Formula & System & Method & Ge-Br distance at the transition state (a bond that the reaction forms) [Å] & Ge-Br distance at the transition state (a bond that the reaction breaks) [Å] & Ge-Ge distance at the transition state (a bond that the reaction breaks) [Å] \\
\hline
Ge(111) surface with each topmost Ge atom bonded to one H atom & etch step (*Ge)GeBr3 → *GeBr + GeBr2(g) (GeBr2 leaving), 1.25 nm² cell & r2SCAN+rVV10 & 2.86 & 2.52 & 2.80 \\